Q: What does r2SCAN give for WNi<sub>3</sub>Ga<sub>2</sub> intermetallic (P4/mmm)?
A: The density of states within about 0.2 eV of the Fermi level is 0.607 states/eV per atom.

Q: What does vdW-DF3-opt1 give for Sc<sub>2</sub>RuIr intermetallic (Fm-3m) (on the lattice of Sc2RuCo)?
A: The density of states within about 0.2 eV of the Fermi level is 0.400 states/eV per atom and the mean Fermi velocity is 8.090 10⁵ m/s.

Task: estimate the HSE06 result for YIn intermetallic (Cmcm) (remark: doubtful: it relaxed to a cell whose proportions differ from the given one's by over 8%).
Answer: density of states within about 0.2 eV of the Fermi level 0.669 states/eV per atom and mean Fermi velocity 3.395 10⁵ m/s

Task: estimate the WC result for the lanthanum tin oxide La<sub>3</sub>SnO (Pm-3m) (-0.8% biaxial strain in the (001) plane).
Answer: density of states within about 0.2 eV of the Fermi level 1.004 states/eV per atom

Task: estimate the PBEsol result for the silver platinum silicide AgPt<sub>2</sub>Si (C2/m) (on the lattice of RhPt2Si).
Answer: density of states within about 0.2 eV of the Fermi level 0.274 states/eV per atom

Q: What does HSE06 give for BaMgGa2Al (I-4m2)?
A: The density of states within about 0.2 eV of the Fermi level is 0.290 states/eV per atom, the shear modulus (Hill average) is 38.32 GPa, the Young's modulus (Hill average) is 90.91 GPa, the elastic constant C11 is 88.98 GPa, the elastic constant C12 is 28.25 GPa and the elastic constant C13 is 29.53 GPa.

Task: estimate the LDA result for InAl<sub>4</sub>N<sub>2</sub>As<sub>3</sub> (R3m).
Answer: density of states within about 0.2 eV of the Fermi level 0.086 states/eV per atom

Task: estimate the r2SCAN result for the vanadium niobium molybdenum phosphide VNbMoP<sub>3</sub> (R3) (+1.6% biaxial strain in the (0001) plane, other dimensions held).
Answer: density of states within about 0.2 eV of the Fermi level 0.500 states/eV per atom, energy relative to the unstrained cell 8.793 meV/atom and mean in-plane stress, positive in tension 5.881 GPa

Q: What does PBEsol give for LaY<sub>2</sub>In<sub>3</sub> intermetallic (P4/mmm)?
A: The density of states within about 0.2 eV of the Fermi level is 0.543 states/eV per atom, the shear modulus (Hill average) is 25.65 GPa, the Young's modulus (Hill average) is 67.43 GPa, the elastic constant C11 is 71.61 GPa, the elastic constant C12 is 54.70 GPa and the elastic constant C13 is 53.78 GPa.

Q: What does PBEsol give for Al<sub>3</sub>NAs<sub>2</sub> (Imm2)?
A: The density of states within about 0.2 eV of the Fermi level is 0.040 states/eV per atom.

Task: estimate the PBEsol result for the strontium iron cobalt silicide SrFeCoSi<sub>2</sub> (I-4m2) (+2.25% biaxial strain in the (001) plane).
Answer: density of states within about 0.2 eV of the Fermi level 0.589 states/eV per atom, energy relative to the unstrained cell 12.10 meV/atom and mean in-plane stress, positive in tension 5.312 GPa

Task: estimate the rMS-RPBEl result for MnAl2Si (P63/mmc).
Answer: density of states within about 0.2 eV of the Fermi level 0.440 states/eV per atom

Task: estimate the LAK result for AlB3N3P (R3m).
Answer: density of states within about 0.2 eV of the Fermi level 0.056 states/eV per atom

Task: estimate the LDA result for Ta5W (P-3m1) (at 4 GPa).
Answer: density of states within about 0.2 eV of the Fermi level 1.037 states/eV per atom

Q: What does rev-vdW-DF2 give for CaAuC2 (Amm2)?
A: The density of states within about 0.2 eV of the Fermi level is 0.275 states/eV per atom and the mean Fermi velocity is 4.852 10⁵ m/s.

Q: What does LAK give for TaRuFeZn intermetallic (F-43m)?
A: The density of states within about 0.2 eV of the Fermi level is 0.947 states/eV per atom, the mean Fermi velocity is 2.741 10⁵ m/s, the spin polarisation near the Fermi level is -36.82 % and the largest spin moment on one atom is 2.575 μB.

Q: What does HSE06 give for Nb<sub>2</sub>MoPt intermetallic (Fm-3m)?
A: The density of states within about 0.2 eV of the Fermi level is 1.022 states/eV per atom, the mean Fermi velocity is 3.922 10⁵ m/s, the shear modulus (Hill average) is 65.48 GPa, the Young's modulus (Hill average) is 180.0 GPa, the elastic constant C11 is 288.2 GPa and the elastic constant C12 is 214.4 GPa.

Q: What does HSE06 give for Nb<sub>4</sub>Cu intermetallic (Fmmm) (on the lattice of Nb4Au)?
A: The density of states within about 0.2 eV of the Fermi level is 0.770 states/eV per atom.

Q: What does r2SCAN give for L12 TiPd3 (Pm-3m) (+3% uniaxial strain along [111], other dimensions held) (remark: doubtful: the average over energy may be far from the value at the Fermi level itself, and can even change the other way)?
A: The density of states within about 0.2 eV of the Fermi level is 0.561 states/eV per atom and the mean Fermi velocity is 2.159 10⁵ m/s.

Task: estimate the LAK result for Zn3CoN (P4/mmm) (+2% uniaxial strain along [001], other dimensions held).
Answer: density of states within about 0.2 eV of the Fermi level 0.423 states/eV per atom, spin polarisation near the Fermi level -26.50 % and largest spin moment on one atom 1.524 μB

Q: What does HSE12s give for the potassium titanium niobium oxide K<sub>2</sub>TiNbO<sub>6</sub> (Fm-3m)?
A: The density of states within about 0.2 eV of the Fermi level is 0.417 states/eV per atom.

Task: estimate the r²SCAN+rVV10 result for the cobalt aluminum silicide Co<sub>2</sub>Al<sub>2</sub>Si (P-3m1) (-2% uniaxial strain along [0001]).
Answer: density of states within about 0.2 eV of the Fermi level 0.583 states/eV per atom, energy relative to the unstrained cell 4.953 meV/atom and uniaxial stress, positive in tension -6.407 GPa

Task: estimate the HSE06 result for ZrVAl<sub>2</sub> intermetallic (I4/mmm).
Answer: density of states within about 0.2 eV of the Fermi level 0.392 states/eV per atom and mean Fermi velocity 5.260 10⁵ m/s

Task: estimate the HISS result for TiIrRuAl<sub>6</sub> intermetallic (P4mm).
Answer: density of states within about 0.2 eV of the Fermi level 0.221 states/eV per atom